DFT (r2SCAN) gives the Ta_i defect in ordered Sc0.125Al0.875N [#8] (ordered phase of the alloy) (remark: this charge state isn't settled) a QTAIM charge of the Ta atom with the defect in the +2 charge state of 1.18 e and a QTAIM charge of the Ta atom with the defect in the +1 charge state of 0.68 e.
optB88-vdW//rev-vdW-DF2 predicts that B-precovered Mo(110) (23.2 B per nm²) with adsorbed MoO2I2 (1.12 nm² of surface per periodic cell) (remark: the same calculation in rev-vdW-DF2 missed its lab check on clean surfaces) has an E_ads (negative if bound) of -1.72 eV.
DFT (r2SCAN) gives a Sn_Al substitutional defect at the Σ5 (310)[001] symmetric tilt GB in CuAl2 (θ) (most open Al substitutional site, solute coverage 1/0.91 nm⁻²) (remark: not checked against measurements) an energy change on moving the solute from a substitutional site in bulk CuAl2 to the segregation site of -0.27 eV.
HSE06+rVV10 on r²SCAN+rVV10 geometries predicts that one Ti atom on free-standing pristine monolayer 1H-WSe2, at 6% biaxial tension (remark: not checked against measurements; may not be converged; a trap on the path costs more to leave; the highest hop lies on one face, not in the crossing; assumes that the spin changes freely) has a ΔE‡ for passage through the sheet, relative to the landing site of 0.59 eV.
r²SCAN+rVV10 gives the etch step *Ga + *OH + HF(g) + H2O(g) → *Ga-F + H2O(g) + H2O(g) (HF turning OH into H2O, with H2O as the proton's relay) on (0001)-oriented GaN whose top Ga sites are 75% OH-covered and otherwise H2O-covered (simulation cell with a 1.05 nm² cross-section parallel to the surface) (remark: the polar slab has an unscreened field; the surface is metastable, as it has a lower form) a zero-point contribution to the energy of the transition state above the separated reactants of 0.20 eV and a zero-point vibrational energy correction to the overall reaction energy, separated reactants to separated products of 0.02 eV.
ωB97M-V/C-PCM//B3LYP-D4 predicts that the aqueous-phase hydrolysis of the Ga-As linkage by water in the Ga(OH)2(H2O)-AsH2 cluster representing GaAs (microsolvated by 6 additional waters, hydrolysis in pure water) (remark: this method missed its lab check; the change with temperature is unreliable; the metal has fewer neighbors than in many solids, so may react far more easily than its film; the metal may hold too few waters; ωB97M-V's barriers on metals are below measured ones) has a log10 of the reaction rate per bond in 1/s from the Eyring equation for pure water at 80 °C of -1.3 and a log10 of the reaction rate per bond in 1/s from the Eyring equation for pure water at 160 °C of 0.4.
DFT (r2SCAN) predicts that one impact of a neutral 25 eV He atom on bare W(100) (incident along the normal, on a line that passes 1.41 Å from W at the top and 1.74 Å from W at the top, slab at 0 K, at the moment of the greatest force on the projectile) (remark: not checked against measurements; one trajectory, not a mean) has a relative potential energy (reference: substrate at rest, projectile far from the surface) of 20.17 eV.
PBE0-D3(BJ) gives the gas-phase reaction Zn(C2H5)F → Zn(C2H5) + F (remark: not checked against measurements) an enthalpy change for the reaction at 298 K of 516.2 kJ/mol and a ΔrS at 298 K, 1 bar of 138 J/(mol K).
PBEsol on r²SCAN+rVV10 geometries gives defective SrTiO3 in the perovskite structure with 1 O vacancy and 2 Ti-site Er per 4 f.u. (configuration: lowest-energy found, stress: none, space group: Pm, axes: pseudocubic (a ≤ b ≤ c)) (remark: this method missed its lab check) an ion-clamped dielectric constant in the a direction of 4.51, a clamped-ion permittivity along the b axis of 4.63 and a c-axis electronic dielectric constant of 4.17.
HSE06 on r²SCAN geometries gives an O atom (bonded to 1 In and 2 Ga; 3.01 Å from the defect) at an O vacancy holding one H (charge +1; as H on metal; the missing O was bonded to 2 Ga and 1 Zn; nearest metals Ga at 1.7 Å, Zn at 1.9 Å, Ga at 2.1 Å, Ga at 2.9 Å and In at 3.5 Å) in amorphous In-Ga-Zn-O (In:Ga:Zn = 1:3:2) (remark: such values missed their lab check; a learned potential made the glass) an oxygen-17 quadrupolar coupling C_Q of 5.27 MHz.
DD-PBE0 gives interstitial Cl in amorphous In-Ga oxide (In:Ga = 1:1) (at a site where it rests at charge -1 as a chloride ion, with Cl bonded to In at 2.47 Å, In at 2.80 Å, Fermi level at the conduction band minimum, against ½Cl2) (remark: a learned potential made the glass; not checked against measurements; one site in one model; includes a lasting rearrangement of the glass) a formation energy at charge -1 of -0.52 eV.
ωB97M-V//ωB97X-D3(BJ) predicts that the gas-phase dissociation Si(OH)(OtBu)2⁺ → Si(OtBu)2⁺ + OH (remark: not checked against measurements) has a reaction energy for dissociation at 0 K of 5.64 eV.
harmonic transition-state theory on rev-vdW-DF2 gives the SiH2* → SiH* + H* step on ruthenium/silicon-terminated CsCl-type RuSi(110) (remark: this method missed its lab check on barriers) a 200 °C forward rate constant, log10(k/s⁻¹) of 9.3, a 300 °C forward rate constant, log10(k/s⁻¹) of 10.0, a 400 °C forward rate constant, log10(k/s⁻¹) of 10.5 and a log10(k_rev/s⁻¹) at 300 °C, per site at unit coverages of 10.5.
HSE06 on r²SCAN+rVV10 geometries predicts that a free-standing (100) slab of polar orthorhombic (Pca21) HfO2 with 6 cation layers (polarization along c, HCl adsorbed on both sides, 2 per side per 25 Å² surface cell) (remark: this method missed its lab check; sensitive to the arrangement of H; the k-mesh can miss a band edge) has an ionization energy from the bulk VBM averaged over both surfaces of 9.57 eV.
DFT (r2SCAN) predicts that Ba-doped tetragonal (P42/nmc) HfO2 with Ba on 3.12% of cation sites and compensating vacancies on 1.56% of O sites (epitaxially strained to the (111) plane of the polar phase at -1% biaxial strain, in its own lowest-energy orientation, single Hf31BaO63 SQS) (remark: not checked against measurements; the tetragonal cell is distorted, and is tetragonal only on average) has a smallest pseudocubic lattice constant of 5.091 Å, an intermediate pseudocubic lattice parameter of 5.099 Å and a long-axis lattice parameter of the pseudocubic cell of 5.119 Å.
ωB97M-V/SMD//B3LYP-D4 predicts that the first transition state in the aqueous cleavage of the Si-C bond of Si(OSiH3)(OH)2-CH3 (a cluster model of a low-k organosilicate) by acid hydrolysis with H3O⁺ (3 further explicit waters, etchant at 1 mol/L, dissociative path; at this point: Si-C breaks and H transfer) has a Wiberg bond index of the Si–C bond to the leaving group of 0.45, a charge of the central Si in Knizia's intrinsic atomic orbital scheme of 1.93 e and a leaving C atom charge (IAO) of -0.92 e.